near-interfacial H_i defect in an a-Al2O3/a-SiO2 stack, d = 2.6 Å from interface 1 into a-Al2O3, bonding: 1 O (q = +1), 2 Al (q = -1); HSE (remark: one site in one model; a metastable level; includes a wider rearrangement of the stack; the H stays a proton, with its electrons on the stack's own atoms; this method missed its lab check); (+1/0) charge transition level above the VBM of amorphous Al2O3: 4.85 eV; separation between the amorphous Al2O3 conduction-band edge and the +1/0 trap level, EC − Et: 0.58 eV; (+1/0) charge transition level above the VBM of amorphous SiO2: 5.37 eV; separation between the amorphous SiO2 conduction-band edge and the +1/0 trap level, EC − Et: 2.10 eV
C at an interstitial site near the interface between (0001)-oriented 4H-SiC and its Al2O3 overlayer, Al2O3/4H-SiC interface #2 (C-face, (000-1)), 4.4 Å on the amorphous Al2O3 side, neighbours 1 Al + 2 O for q = +2 and 3 Al + 1 O for q = -2; HSE (remark: one site in one model; a metastable level; includes a wider rearrangement of the stack; not converged with the cell's size; this method missed its lab check); (+1/0) charge transition level above the VBM of amorphous Al2O3: 2.99 eV; separation between the amorphous Al2O3 conduction-band edge and the +1/0 trap level, EC − Et: 2.45 eV